Calculated properties

Formula & Space group & Theory & Magnitude of the Ba quadrupole coupling constant [MHz] & Highest-frequency Ba NQR line [MHz] & Principal component of the electric field gradient at the iodine site [×10²¹ V/m²] & I quadrupolar asymmetry parameter η$_Q$ & Magnitude of the I quadrupole coupling constant [MHz] & Highest-frequency I NQR line [MHz] \\
\hline
UBaRbI$_6$ & P$\bar{3}$1c, trigonal & r²SCAN+U & 13.6 & 6.82 & -11.1 & 0.89 & 185 & 49.7 \\